vdW-DF2 gives acetylacetone (enol) adsorbed on Ir(111), with a quarter layer of O in fcc hollows (2×2) (coverage 0.98 per nm², intact) (remark: a bond of the surface opens) a length of the shortest adsorbate-to-surface C-O bond of 1.36 Å.
r2SCAN+rVV10 predicts that 3-hexyne adsorbed on bare monoclinic WO3(001) (coverage 0.92 per nm², intact) (remark: the gap nearly closes, so it's sensitive to the cell and method) has a length of the shortest adsorbate-to-surface C-O bond of 1.35 Å and a largest Δd(C-C) on adsorption of 0.145 Å.
r2SCAN+rVV10 gives CF2 adsorbed on bare rutile SnO2(110) (coverage 0.78 per nm², intact) (remark: electrons probably enter the slab's conduction band, so it's sensitive to the cell and method; a lower structure may have been missed; a bond of the surface opens) a length of the shortest adsorbate-to-surface C-O bond of 1.32 Å and a largest-magnitude change in C-F bond length on adsorption (signed) of 0.050 Å.
rev-vdW-DF2 predicts that tricarbonyl(1,3-cyclohexadiene)ruthenium adsorbed on bare RuO2(110) (coverage 0.85 per nm², intact) (remark: partly dissociated, with a bond stretched by over 18%) has a length of the shortest adsorbate-to-surface C-O bond of 1.34 Å.
r2SCAN+rVV10 gives CF2 adsorbed on fluorinated bixbyite In2O3(111) with 3.4 bridging F per nm² (coverage 0.56 per nm², intact) (remark: electrons probably enter the slab's conduction band, so it's sensitive to the cell and method; at best metastable, as a reacted form is lower in r2SCAN+rVV10; a bond of the surface opens) a length of the shortest adsorbate-to-surface C-O bond of 1.30 Å and a largest-magnitude change in C-F bond length on adsorption (signed) of 0.082 Å.